Computed values

Cs2Ni3S4 (space group P63/mmc), Bi substituting for Ni, 1 in 12 / r2SCAN meta-GGA (remark: doubtful: the moment doesn't fit the electron count, so bands are partly filled on this k-mesh) / net magnetic moment of the simulation cell (spin only) 0.750 μB / largest local magnetic moment (spin contribution) 0.153 μB